PBEsol (partly with r²SCAN force constants) + T-matrix and Boltzmann transport predicts that W on Si's site in 3C-SiC (F-43m) (charge +2, no free-carrier scattering) (remark: the same calculation in r2SCAN missed its lab check on dopants that give free carriers; the defect's scattering is probably a little low; from a small supercell, whose images affect the defect strongly) has a threshold defect concentration (lowering the lattice thermal conductivity at 300 K by 10%) of 1e+18 cm⁻³ and a threshold defect concentration (lowering the lattice thermal conductivity at 300 K by 50%) of 2.9e+19 cm⁻³.
r²SCAN + T-matrix and Boltzmann transport predicts that Y on Ga's site in wurtzite GaN (P63mc) (neutral, averaged over directions) (remark: this method missed its lab check) has a threshold defect concentration (lowering the lattice thermal conductivity at 300 K by 10%) of 6.7e+18 cm⁻³ and a threshold defect concentration (lowering the lattice thermal conductivity at 300 K by 50%) of 1.1e+20 cm⁻³.
HSE06 (partly with r²SCAN force constants) + T-matrix and Boltzmann transport gives the F_{i} defect in cubic boron monoarsenide (F-43m) (q = -1, no scattering by free electrons or holes) (remark: the same calculation in r2SCAN missed its lab check on dopants that give free carriers) a threshold defect concentration (lowering the lattice thermal conductivity at 300 K by 10%) of 1.4e+18 cm⁻³ and a threshold defect concentration (lowering the lattice thermal conductivity at 300 K by 50%) of 1.5e+19 cm⁻³.
PBEsol (partly with r²SCAN force constants) + T-matrix and Boltzmann transport predicts that the Ca_{Sn} defect in cassiterite (stannic oxide) (q = -2, w/o free-carrier scattering, directional avg.) (remark: the same calculation in r2SCAN missed its lab check on dopants that give free carriers; the defect's scattering is probably a little low) has a threshold defect concentration (lowering the lattice thermal conductivity at 300 K by 10%) of 4.2e+19 cm⁻³ and a threshold defect concentration (lowering the lattice thermal conductivity at 300 K by 50%) of 6.4e+20 cm⁻³.
PBEsol (partly with r²SCAN force constants) + T-matrix and Boltzmann transport predicts that the Li_{Al} defect in wurtzite aluminium nitride (q = -2, w/o free-carrier scattering, directional avg.) (remark: the same calculation in r2SCAN missed its lab check on dopants that give free carriers; the defect's scattering is probably a little low) has a threshold defect concentration (lowering the lattice thermal conductivity at 300 K by 10%) of 1.6e+19 cm⁻³ and a threshold defect concentration (lowering the lattice thermal conductivity at 300 K by 50%) of 2.1e+20 cm⁻³.
HSE06 (partly with r²SCAN force constants) + T-matrix and Boltzmann transport predicts that the Zn_{Al} defect in sapphire (aluminium oxide) (q = -1, w/o free-carrier scattering, directional avg.) (remark: the same calculation in r2SCAN missed its lab check on dopants that give free carriers; the defect's scattering is probably a little low) has a threshold defect concentration (lowering the lattice thermal conductivity at 300 K by 10%) of 4e+19 cm⁻³ and a threshold defect concentration (lowering the lattice thermal conductivity at 300 K by 50%) of 8.2e+20 cm⁻³.
HSE06 (partly with r²SCAN force constants) + T-matrix and Boltzmann transport predicts that the La_{C} defect in carbon (C) (Fd-3m) (q = -1, no scattering by free electrons or holes) (remark: the same calculation in r2SCAN missed its lab check on dopants that give free carriers; from a small supercell, whose images affect the defect strongly) has a threshold defect concentration (lowering the lattice thermal conductivity at 300 K by 10%) of 1.2e+18 cm⁻³ and a threshold defect concentration (lowering the lattice thermal conductivity at 300 K by 50%) of 1.4e+19 cm⁻³.
r²SCAN + T-matrix and Boltzmann transport gives Ta on Zn's site in ZnInGaO4 (R3m) (ordered model, charge +3, no free-carrier scattering, averaged over directions) (remark: this method missed its lab check on dopants that give free carriers; the defect's scattering is probably a little low; the real, disordered material conducts heat much less well) a threshold defect concentration (lowering the lattice thermal conductivity at 300 K by 10%) of 1.4e+19 cm⁻³ and a threshold defect concentration (lowering the lattice thermal conductivity at 300 K by 50%) of 2.9e+20 cm⁻³.
HSE06 (partly with r²SCAN force constants) + T-matrix and Boltzmann transport gives the O vacancy in alpha-gallia (R-3c) (q = +2, w/o free-carrier scattering, directional avg.) (remark: the same calculation in r2SCAN missed its lab check on dopants that give free carriers; the defect's scattering is probably a little low; the change in the bonds probably reaches beyond the atoms calculated; a lower structure may have been missed; this charge state may not be the stable one) a threshold defect concentration (lowering the lattice thermal conductivity at 300 K by 10%) of 6.3e+19 cm⁻³ and a threshold defect concentration (lowering the lattice thermal conductivity at 300 K by 50%) of 9.2e+20 cm⁻³.
HSE06 (partly with r²SCAN force constants) + T-matrix and Boltzmann transport predicts that the Sn_{Mg} defect in rock-salt magnesia (electrically neutral) (remark: the same calculation in r2SCAN missed its lab check) has a threshold defect concentration (lowering the lattice thermal conductivity at 300 K by 10%) of 1.6e+19 cm⁻³ and a threshold defect concentration (lowering the lattice thermal conductivity at 300 K by 50%) of 2.4e+20 cm⁻³.
r²SCAN + T-matrix and Boltzmann transport predicts that the P_{In} defect in wurtzite indium(III) nitride (q = +2, w/o free-carrier scattering, directional avg.) (remark: this method missed its lab check on dopants that give free carriers; the defect's scattering is probably a little low) has a threshold defect concentration (lowering the lattice thermal conductivity at 300 K by 10%) of 4.4e+18 cm⁻³ and a threshold defect concentration (lowering the lattice thermal conductivity at 300 K by 50%) of 8.2e+19 cm⁻³.
PBEsol (partly with r²SCAN force constants) + T-matrix and Boltzmann transport predicts that the Na_{Ga} defect in cubic gallium(III) arsenide (q = -2, no scattering by free electrons or holes) (remark: the same calculation in r2SCAN missed its lab check on dopants that give free carriers; the defect's scattering is probably a little low; rough, as an atom is too loosely held to be harmonic) has a threshold defect concentration (lowering the lattice thermal conductivity at 300 K by 10%) of 2.7e+18 cm⁻³ and a threshold defect concentration (lowering the lattice thermal conductivity at 300 K by 50%) of 6.7e+19 cm⁻³.